According to rev-vdW-DF2, a single Ni adatom on bare tetragonal W2N(001), of the β-Mo2N type (remark: the surface is metastable, as it has a lower form) has a d$_{TS}$(ad–N), shortest, lowest-barrier hop of 1.83 Å, a perpendicular height at the transition state for the most favourable hop, referenced to the clean surface's highest atom of 1.49 Å, a Bader charge at the saddle point for the most favorable hop of -0.08 e and an abs(m$_{s}$) of the adatom from Hirshfeld partitioning, saddle point of the lowest-barrier hop of 0.00 μ_B.

According to ωB97M-V//PBE0-D3(BJ), the gas-phase reaction Nb(NtBu)(OiPr)3 → Nb(NtBu)H(OiPr)2 + Me2CO (remark: not checked against measurements; the saddle lies below the separated products) has a one-step activation enthalpy at 298 K of 180.1 kJ/mol, a Gibbs free energy of activation at 298 K and 1 bar (one step) of 175 kJ/mol, a Gibbs free energy of activation at 500 K and 1 bar (one step) of 172 kJ/mol and a Gibbs free energy of activation at 700 K and 1 bar (one step) of 169 kJ/mol.

According to HSE06 on r2SCAN geometries, a Zn atom (neighbours O at 1.96, 1.97, 2.01 and 2.17 Å; nearest metal Ga at 2.99 Å; 2.08 Å from the defect) at an O vacancy (charge +1; the missing O was bonded to 1 In, 1 Ga and 2 Zn; nearest metals Ga at 1.8 Å, Zn at 2.1 Å, Zn at 2.1 Å, In at 2.7 Å and In at 3.2 Å) in amorphous InGaZnO$_{4}$ (remark: not checked against measurements; a learned potential made the glass; the isotropic part lacks core polarization; this form is never the stable one in HSE06) has an A$_{iso}$(⁶⁷Zn) of 74.2 MHz, a ⁶⁷Zn HFC tensor principal value of least magnitude of 69.4 MHz, a ⁶⁷Zn hyperfine tensor eigenvalue of second-largest magnitude of 72.3 MHz and a zinc-67 principal hyperfine parameter A of largest magnitude of 80.8 MHz.

At the ωB97M-V//ωB97X-D3(BJ) level, the gas-phase dissociative ionization e⁻ + SbH2Et → SbHEt⁺ + H + 2 e⁻ (remark: not checked against measurements) shows a thermodynamic threshold (T = 0 K) of 10.51 eV.

According to LAK on r2SCAN geometries, interstitial H (charge 0; as H on metal; nearest metals Ga at 1.8 Å, Ga at 2.5 Å, Ga at 2.5 Å, Ga at 2.8 Å and Ga at 3.0 Å) in amorphous Ga2O3 (remark: not checked against measurements; a learned potential made the glass; this form is never the stable one in HSE06) has a root-mean-square width of the entire electron spin resonance spectrum arising from indium, gallium and hydrogen hyperfine interactions of 19.3 mT, an overall ESR hyperfine broadening from In, Ga and H nuclei (standard deviation σ, single dominant nucleus excluded) of 9.1 mT and a spin-density participation ratio normalised to a cell of about 180 atoms of 0.019.

According to LAK + Boltzmann transport, MnP-type NiSi(010) with one S adatom per surface cell (surface cell area 114 Å²) (remark: the same calculation in r2SCAN missed its lab check on pure metals) has a fraction of drift momentum lost in surface scattering, 1 - p (0 if specular) of 0.653, a current-direction-averaged slope of film resistivity versus inverse thickness per surface, thick-film limit of 14.20 μΩ cm nm, a thickness-normalised excess resistivity Δρ·d for one surface of a thick film, current in the [100] direction of 10.66 μΩ cm nm, a thickness-normalised excess resistivity Δρ·d for one surface of a thick film, current in the [001] direction of 17.74 μΩ cm nm, a diffuse scattering cross-section per defect, σ$_{diff}$ of 28.9 Å² and a rise in ρd above the clean-surface value, normalised to one defect per nm² of 6.28 μΩ cm nm.

At the r2SCAN + SOC level, Rh$_{5}$Ge$_{3}$ [Pbam] (geometry optimized at the r²SCAN level, axis convention c < a < b) shows a ρλ along the a axis at constant λ of 20.1 ×10⁻¹⁶ Ω m², a ρλ along the b axis at constant λ of 34.6 ×10⁻¹⁶ Ω m², a ρλ along the c axis at constant λ of 17.4 ×10⁻¹⁶ Ω m² and a constant-mean-free-path ρλ (harmonic mean over the three principal axes) of 22.1 ×10⁻¹⁶ Ω m².

At the r²SCAN level, Si$_\text{Al}$–H$_\text{i}$ in α-Al$_{2}$O$_{3}$ (charge -1, C3 symmetry, local vibrational mode: the highest of 2, mainly a stretch of Si-H) shows a mode kinetic energy fraction on the defect H of 0.98 and an angle between the c axis and the displacement of the defect H atom of 0 degrees.

According to ωB97X-D3(BJ), the pre-reactive complex for the oxidative addition reaction Co(CO)$_{2}$(NO) + CH$_{3}$OH → CoH(CH$_{3}$O)(CO)$_{2}$(NO) in the gas phase (total electron spin 0) (remark: spin-contaminated) has an entropy minus the summed entropies of the isolated reactants, all at 1 bar and 298 K of -149.9 J/(mol K), a total Hirshfeld charge of the reactant 1 fragment of -0.20 e and a magnitude of the net spin population on the first reactant's atoms of 0.01.

At the HSE06 on r2SCAN geometries level, an In atom (with a share of the trapped electrons; neighbours O at 2.17, 2.21, 2.30, 2.34 and 2.39 Å; nearest metal Zn at 3.11 Å; 2.78 Å from the defect) at interstitial H (charge -1; as a hydroxyl; nearest metals Zn at 2.4 Å, In at 2.6 Å, In at 2.7 Å, In at 2.7 Å and In at 2.8 Å) in non-crystalline In–Ga–Zn oxide with [In]:[Ga]:[Zn] = 5:1:3 (remark: such values missed their lab check, which had only other elements; a learned potential made the glass; it may ionize in a larger cell; metals trap two of the electrons, and in HSE06 such forms are almost never as stable as charge +1) shows a C_Q(¹¹⁵In) of -221 MHz and a quadrupole asymmetry parameter η of 0.41.

According to rev-vdW-DF2//r2SCAN+rVV10, the reaction MoCl5 → MoCl4* + Cl* at a full inhibitor layer of bis(dimethylamino)dimethylsilane (bound by SiMe2(NMe2)2 + H* → SiC4H12N* + C2H7N; 1.7 per nm²) on a-HfO$_{2}$ (6.7 OH/nm²) (lateral cell area: 1.19 nm²) (remark: not checked against measurements; a higher saddle may lie on the way; an unconfirmed saddle; one patch of a glass that a learned potential made) has a TS energy relative to separated reactants of -0.12 eV, a reaction barrier from the adsorbed state of 0.46 eV and an E$_{TS}$(inhibited) − E$_{TS}$(uninhibited), each at its best site of 2.04 eV.

According to rev-vdW-DF2, Si-terminated TaSi$_{2}$(10-12) with one Ta atom 0.8 Å below the surface replaced by B (off-site relaxation of B) (remark: this method missed its lab check on pure metals; a host atom moved far off its site; metastable, as the impurity lies lower away from the site) has an E$_{form}$(B_Ta) with respect to BH$_{3}$(g) − 3/2 H$_{2}$(g) and solid Ta of 1.97 eV.

At the B3LYP-D4/C-PCM with no outer waters level, the aqueous [SnF$_{2}$(OH)$_{2}$]²⁻ ion (disphenoidal, singlet) shows a r(O–H) for the most positive H of 0.970 Å, a zero-point energy correction of 68.8 kJ/mol and a CN(Sn) of 4.

According to r2SCAN-D4//ωB97X-D3(BJ), the gas-phase dissociative electron attachment e⁻ + HfCp2Cl2 → HfCp2Cl + Cl⁻ (remark: not checked against measurements) has a thermodynamic threshold (T = 0 K) of 1.03 eV.

At the r2SCAN+rVV10 level, the reaction 1/2 N2(g) → N(surface) on N-covered RuAl(110) at a coverage of 12.0 N atoms/nm², starting from the clean surface (lateral cell area of 1.00 nm²) (remark: this method missed its lab check; a rebuilt layer, which a real surface needn't reach; r2SCAN+rVV10's magnetism here may be an artefact) shows a mean energy change of the reaction on going from zero to this coverage of -0.58 eV and a mean energy of reaction for raising the coverage from 8.0 per nm² to this value of -0.74 eV.

At the r2SCAN+rVV10//rev-vdW-DF2 level, the reaction Cu(acac)2* → Cu(CH3C(O)CHC(CH2)O)(acac)* + H* on Al-terminated θ-CuAl2(001) precovered with 5.5 CH3 per nm² (1.83 nm² cell, acac: acetylacetonate) (remark: the same calculation in rev-vdW-DF2 missed its lab check on clean surfaces' barriers; a bond is so stretched that an adsorbate may be little more than its pieces; the layer rearranges into a higher form than its reference, and a lower one may exist; the surface itself rearranges) shows an intrinsic activation energy of the surface step, from the adsorbed reactant of 1.08 eV.